## orthorhombic CuPtSb (110) surface [Cmce], 9.8 Å film
r2SCAN+D3(BJ) results
electronic DOS in a window of about ±0.2 eV centered on the Fermi energy: 0.416 states/eV per atom

## hexagonal BaFeO$_{3}$, substitutional Cd impurity at the Fe site (site 2 of 2), 1 in 6
r2SCAN+rVV10 results
electronic DOS in a window of about ±0.4 eV centered on the Fermi energy: 0.150 states/eV per atom
spin polarisation of the electronic states near the Fermi level: -6.27 %
net spin magnetic moment per cell: 17.99 Bohr magnetons
largest on-site spin moment: 3.746 Bohr magnetons

## monoclinic RuRhTe$_{4}$ (001) surface [P2$_{1}$/c], 12.8 Å film
LDA results
remark: doubtful: it includes the strain energy of another functional's geometry
specific surface energy: 0.86 J/m2

## purple plague (AuAl$_{2}$) [Fm-3m], substitutional Cd impurity at the Al site, 1 in 16
PET-OMat-S (machine-learned potential) results
substitution energy E$_{sub}$: 0.75 eV

## orthorhombic VCr (110) surface [Imma], 3.5 Å film
r²SCAN results
remark: doubtful
WF: 4.20 eV

## BeZnS2 [I-42d], B substituting for Zn, 1 in 8
MS-B86bl results
remark: doubtful
net spin magnetic moment per cell: 0.333 Bohr magnetons
largest on-site spin moment: 0.076 Bohr magnetons

## Hf3Zr2Ti2N7 [C2/m], (001) surface, 13.9 Å film
MACE-MPA-0 (machine-learned potential) results
specific surface energy: 2.10 J/m2

## tetragonal CaZr$_{4}$Zn$_{5}$ [P4/mmm]
PET-OMat-S (machine-learned potential) results
formation energy from the elements: -0.26 eV/atom

## In2MnNiO6 [P21/c], (010) surface, 5.3 Å film
r2SCAN+rVV10 results
net spin moment: 0.50 μB per atom

## rhombohedral HgMgSeTe [R3m], substitutional In impurity at the Hg site, 1 in 7
r²SCAN results
remark: doubtful
substitution energy E$_{sub}$: -0.48 eV

## orthorhombic LaZn$_{2}$GaGe [Imm2]
LDA results
electronic DOS in a window of about ±0.2 eV centered on the Fermi energy: 0.281 states/eV per atom

## zinc-blende AlAs
r²SCAN results
theoretical maximum gap around the Fermi energy: 1.815 eV
theoretical E$_{LUMO}$ − E$_{HOMO}$: 1.815 eV
experiment: band gap 2.15 eV (zincblende, 298 K)

## triclinic CaSbO$_{4}$ [P-1]
vdW-DF-cx results
remark: doubtful: it includes the strain energy of another functional's geometry
formation energy from the elements: -2.02 eV/atom

## Sr2MgS3 [P-3m1], (10-10) surface, 3.5 Å film
HISS results
IP: 4.39 eV

## triclinic Li$_{2}$Cd$_{2}$In$_{2}$Te$_{5}$Se [P1]
r²SCAN results
hole conductivity effective mass (directional harmonic mean): 0.354 m0
modulus of rigidity (Hill average): 12.90 GPa
Young's modulus (Voigt–Reuss–Hill average): 33.86 GPa
energy relative to the composition-weighted average of LiCdInSe$_{3}$ and LiCdInTe$_{3}$ in their Cm forms: -3.058 meV/atom
Poisson's ratio ν$_{H}$ in the Hill approximation: 0.313
polycrystalline P-wave velocity: 3.070 km s⁻¹

## tetragonal Ni$_{6}$SnSe$_{2}$ (100) surface [I4mm], 3.6 Å film
HSE06 results
theoretical E$_{g}$: 0.00 eV